Computed values

Compound & Space group & System & Theory & Remark & Result \\
\hline
M-phase (P21/c) HfO$_2$ (111) film with 6 layers of metal ions and vacuum on both sides & - & bare, doped with 2 Gd for Hf and 1 O vacancy per 49 Å² cell, dopants in the second cation layer & r2SCAN on r2SCAN+rVV10 geometries & the same calculation in r2SCAN+rVV10 missed its lab check & seg. energy w.r.t. mid-slab (favorable if negative) -0.610 eV per Gd \\
reaction RuCl4* + H* → RuCl3* + HCl* on Al-terminated RuAl(100) precovered with 16.7 H per nm² & - & surface cell area 1.07 nm² & r2SCAN+rVV10//rev-vdW-DF2 & the same calculation in rev-vdW-DF2 missed its lab check on clean surfaces' barriers; the barrier may be too high, as the path starts above the reactants' lowest state; the layer rearranges into a higher form than its reference, and a lower one may exist; only an estimate, as no saddle converged; the clean surface's value is doubtful; further bonds break past the saddle & transition-state energy relative to that on the clean surface, both referenced to the gas phase 0.75 eV \\
wurtzite GaN & #186 & Os replacing Ga, charge +2, spin 1/2, about Cs symmetry, nucleus: Os with 4 N at 1.88 to 1.96 Å, part of the defect and with the most spin & HSE06 & transition-metal guests' couplings missed their lab check; much of the isotropic part may be the PAW potential's error; the PAW potential made test molecules' isotropic parts too large; the orbital term is left out, and may be large; the isotropic part lacks core polarization; in a test radical the isotropic part was over 25% off the all-electron value & osmium-189 hyperfine tensor eigenvalue closest to zero -153 MHz; principal Os-189 HFCC of intermediate magnitude -162 MHz; strongest principal component of the osmium-189 hyperfine interaction -366 MHz \\
the reaction cyclo[C(CH2)CCCHCH(O)]* + O* → cyclo[C(CH)CCCHCH(O)]* + OH* on Ir(100) & - & - & RPBE//rev-vdW-DF2 & not checked against measurements & reaction energy at infinite separation of the adsorbed species 0.33 eV \\
Ni$_3$Si & #221 & Ni randomly substituted for Si, 5.8 per 100 lattice sites, or 23% of the Si sites, begun with parallel moments & PBEsol & - & DOS at E$_F$ 1.1 states/(eV atom) \\
sphalerite-type ZnO with Se on 2.08% of the anion positions & - & stress-free, Zn48O47Se cell & r2SCAN+rVV10 & not checked against measurements & relative energy with respect to the wurtzite phase 15.5 meV per formula unit \\
shorted FeCAP made of (001)-oriented Pca21 Hf$_{0.5}$Zr$_{0.5}$O$_2$ and Mo(110) electrodes & - & 8 cation planes thick, ordered alloy, bcc Mo strained to fit the film, single domain, polarization counted from cubic fluorite, with Ge in place of all the outermost cations at its top interface, polarized toward the top interface & r2SCAN+rVV10 & not checked against measurements; an interface reacted & normal component of the electric field within the film (negative if directed against the polarisation) -2.8 MV/cm \\
TaN & Fm-3m & free-standing 0.61 nm diameter [100] nanowire, 12 atoms per repeat, as Ta6N6 & r2SCAN & partly reconstructed from the ideal cut & DOS at E$_F$ 0.290 states/(eV atom) \\
a-GaZnO (Ga:Zn = 1:1) & - & O atom (bonded to 3 Ga; 2.53 Å from the defect) at interstitial H (charge -1; as H on metal; nearest metals Zn at 1.7 Å, Ga at 1.8 Å, Zn at 3.1 Å, Zn at 3.2 Å and Ga at 3.2 Å) & r2SCAN & such values missed their lab check; a learned potential made the glass; usually not the lowest form at this charge & C_Q (e²qQ/h) of ¹⁷O 5.98 MHz; quadrupolar asymmetry 0.51 \\
In-Ga-Zn oxide (amorphous, 2:3:1 metal atomic ratio) & - & O atom (bonded to 3 Ga; to 3 Ga and 1 Zn without the defect; 2.21 Å from the defect) at an O vacancy (charge +2; the missing O was bonded to 3 In and 1 Ga; nearest metals In at 2.4 Å, In at 2.4 Å, In at 2.5 Å, Ga at 2.6 Å and Ga at 2.6 Å) & LAK on r2SCAN geometries & such values missed their lab check; a learned potential made the glass; includes a lasting rearrangement of the glass & C_Q (e²qQ/h) of ¹⁷O 4.99 MHz \\
second intermediate in the aqueous cleavage of the Si-O bond of Si(OH)2-O in the ring Si(OH)2O(SiH2O)2 (a cluster model of strained SiO2) by H3PO4 with H3O⁺ & - & 3 further explicit waters, etchant at 1 mol/L, its parts already together, associative path; at this point: adduct & ωB97M-V/SMD//B3LYP-D4 & - & Si-O WBO (bond to leaving group) 0.59; IAO charge on the central Si atom 1.89 e; IAO partial charge of the leaving oxygen atom -1.01 e \\
Ta$_2$C & #164 & bound N–vacancy pair, with the vacancy on the C site,, N next to 6 Ta & r2SCAN+rVV10 on rescaled r2SCAN geometries & not checked against measurements & binding energy of interstitial nitrogen to the vacancy excluding ZPE (positive for attraction) 3.22 eV; N–vacancy binding energy (relative to interstitial N, positive for attraction, with r2SCAN ZPE correction) 3.23 eV \\